crystal & case & method & remark & Marcus activation energy for electron capture by the defect in charge state 0 [eV] \\
\hline
beta-silicon nitride & boron replacing silicon paired with a vacancy on the nitrogen sublattice (BSi–VN), 3-coordinate N site, mean N–Si bond length 1.73 Å, spin-only moments 0 μB (charge 0) and 1 μB (charge -1) & hybrid DFT (HSE06) & one charge is never the lowest (negative U); such barriers missed their lab check, and real ones can be far lower & 0.00 \\